DFT results

We ran DFT-r2SCAN on CuAlTeSe (I212121) and found that its bandgap pressure coefficient α_P is 30.7 meV/GPa, its theoretical volumetric deformation potential of the energy gap is -1.91 eV, its theoretical a_V (lowest direct gap) is -1.91 eV and its bulk modulus under hydrostatic loading is 62.1 GPa.
We ran r²SCAN+rVV10 on Cs5CuO2Se (P4/mmm) and found that its bandgap pressure coefficient α_P is 39.6 meV/GPa, its theoretical volumetric deformation potential of the energy gap is -0.92 eV, its theoretical a_V (lowest direct gap) is -0.91 eV and its bulk modulus under hydrostatic loading is 23.2 GPa.
We ran r²SCAN+rVV10 on Sr2P2S6·10H2O (P-1) and found that its bandgap pressure coefficient α_P is 60.3 meV/GPa, its theoretical volumetric deformation potential of the energy gap is -1.66 eV, its theoretical a_V (lowest direct gap) is -1.66 eV and its bulk modulus under hydrostatic loading is 27.5 GPa.
When Na3Mg2RuO6 (C2/m) is calculated with DFT-r2SCAN, the bandgap pressure coefficient α_P is -4.9 meV/GPa, the theoretical volumetric deformation potential of the energy gap is 0.55 eV, the theoretical a_V (lowest direct gap) is 0.48 eV, the logarithmic volume derivative of the magnetic moment is 0.05 and the bulk modulus under hydrostatic loading is 111 GPa.
When CsSb2F11 (P21/c) is calculated with DFT-r2SCAN, the bandgap pressure coefficient α_P is -45.0 meV/GPa, the theoretical volumetric deformation potential of the energy gap is 0.45 eV, the theoretical a_V (lowest direct gap) is 0.48 eV and the bulk modulus under hydrostatic loading is 10.0 GPa.
When Sr2Pb2CuFeO6 (Pnc2) is calculated with r²SCAN+U, the bandgap pressure coefficient α_P is -59.5 meV/GPa, the theoretical volumetric deformation potential of the energy gap is 4.93 eV, the logarithmic volume derivative of the magnetic moment is 0.14 and the bulk modulus under hydrostatic loading is 82.9 GPa.
We ran r²SCAN+rVV10 on CuC6O6S2F4·6H2O (P-1) and found that its bandgap pressure coefficient α_P is 18.3 meV/GPa, its theoretical volumetric deformation potential of the energy gap is -0.23 eV, its theoretical a_V (lowest direct gap) is -0.19 eV and its bulk modulus under hydrostatic loading is 12.6 GPa.
When BaMo(PO4)2 (P-1) is calculated with r²SCAN+U, the bandgap pressure coefficient α_P is 26.4 meV/GPa, the theoretical volumetric deformation potential of the energy gap is -1.48 eV, the theoretical a_V (lowest direct gap) is -1.59 eV, the logarithmic volume derivative of the magnetic moment is 0.04 and the bulk modulus under hydrostatic loading is 56.1 GPa.